DFT results

| Formula | Space group | Functional | Mean density of states in a window of roughly ±0.2 eV centred on EF [states/eV per atom] |
|---|---|---|---|
| Sc₂AuAl₃ | R3̄m | HSE03+SOC | 0.662 |